| Crystal | Space group | System | Method | Remark | Result |
|---|---|---|---|---|---|
| In$_{7}$NP$_{6}$ | Cm, no. 8 | - | HSE06 | - | calculated E$_{LUMO}$ − E$_{HOMO}$ 0.176 eV |
| IrZrScMg | F-43m, no. 216 | - | HSE06 | - | calculated E$_{LUMO}$ − E$_{HOMO}$ 0.176 eV; calculated largest gap near E$_{F}$ 0.216 eV |
| Cu3PSe4 | I-42m | Si substituting for P, 1 in 4 | PBEsol | - | calculated E$_{LUMO}$ − E$_{HOMO}$ 0.000 eV |
| Mo$_{4}$S$_{2}$Se$_{3}$Te$_{3}$ | P1, no. 1 | Va$_\text{Mo}$[0] (next to 2 S, 1 Se and 3 Te), 24-atom supercell | MVS | - | calculated E$_{LUMO}$ − E$_{HOMO}$ 0.098 eV |
| Hg10SSeTe8 | P1 | Sb substituting for Te (site 7 of 8), 1 in 16 | HSE06 | - | calculated E$_{LUMO}$ − E$_{HOMO}$ 0.000 eV |
| indium phosphide | - | Ni$_\text{In}$, sublattice concentration 1/16 | HSE06 | - | calculated E$_{LUMO}$ − E$_{HOMO}$ 0.482 eV; M$_{tot}$ per cell 3 μ_B; maximum atom-resolved spin moment 1.473 μ_B |
| InBiTe$_{3}$ | P-1, no. 2 | Bi$_\text{Te}$[0] (next to 3 Bi), 30-atom supercell | HSE06+D3(BJ) | - | calculated E$_{LUMO}$ − E$_{HOMO}$ 0.000 eV |
| Mg2PdO4 | Imma | neutral O vacancy (next to 3 Mg and 1 Pd), 56-atom cell | RS-DDH | - | calculated E$_{LUMO}$ − E$_{HOMO}$ 1.516 eV |
| MgLa2VO6 | R-3 | neutral O vacancy, 30-atom cell | HSE06 | doubtful: the step to a band edge, which was taken from another method's bands, may not hold here | calculated E$_{LUMO}$ − E$_{HOMO}$ 0.000 eV |
| Cu3AsS4 | Pmn21 | - | revPBE0 | - | calculated E$_{LUMO}$ − E$_{HOMO}$ 2.010 eV |
| 1T-TiS2 | P-3m1 | Bi substituting for S, 1 in 18 | HSE06+D3(BJ) | - | calculated E$_{LUMO}$ − E$_{HOMO}$ 0.000 eV |
| Nb$_{5}$TaAs$_{2}$P$_{4}$ | P1, no. 1 | P$_\text{Ta}$[0], 48-atom supercell | HSE06 | - | calculated E$_{LUMO}$ − E$_{HOMO}$ 0.000 eV |
| O1-nickel dioxide | P-3m1, no. 164 | Na$_\text{Ni}$, sublattice concentration 1/9 | PBEsol+SOC | - | calculated E$_{LUMO}$ − E$_{HOMO}$ 0.015 eV |
| ordered In$_{0.75}$Ga$_{0.25}$Sb | P-4m2, no. 115 | - | mBEEF | - | calculated E$_{LUMO}$ − E$_{HOMO}$ 0.000 eV |
| Sn3Ge5Si6 | P1 | Pb substituting for Sn (next to 1 Ge, 1 Si and 2 Sn), 1 in 6 | LDA | - | calculated E$_{LUMO}$ − E$_{HOMO}$ 0.000 eV |
| ZrHf$_{4}$S$_{5}$Se$_{5}$ | Cm, no. 8 | Bi$_\text{Se}$ (site 5 of 5), sublattice concentration 1/10 | vdW-DF-C09 | - | calculated E$_{LUMO}$ − E$_{HOMO}$ 0.000 eV |